Simulation summary

compound, case, functional, remark, result
CHNH/Mo(111), -, rev-vdW-DF2, this method missed its lab check, "energy of formation from CH₄(g), NH₃(g) and H₂(g) 0.52 eV"
interstitial O₂ in amorphous InGaZnO_x (In:Ga:Zn = 2:1:1), "at a site beside a void where it rests at charge 0 as a triplet O2 molecule, with O bonded to no metal, and O bonded to no metal, Fermi level at the conduction band minimum, against O2 gas", r²SCAN, "a learned potential made the glass; not checked against measurements, and a related check on crystals missed; without dispersion; one site in one model; in a larger cell the conduction band may take its electrons", formation energy in charge state -2 0.06 eV
CH₃C(CH₂)CH₂/Ru(101̄5), -, RPBE//rev-vdW-DF2, the same calculation in rev-vdW-DF2 missed its lab check, ΔE_form (ref. CH₄(g) and H₂(g)) 2.99 eV
Al(N(CH3)2)(acac) adsorbed on Al/Ni-terminated NiAl(110), acac: acetylacetonate, rev-vdW-DF2, this method missed its lab check, E_f [Al(s)/CH₄(g)/H₂O(g)/NH₃(g)/H₂(g) references] 3.13 eV